zinc-blende SiC was studied in r2SCAN-L, where its energy relative to the P63mc phase equals -0.44 meV atom⁻¹.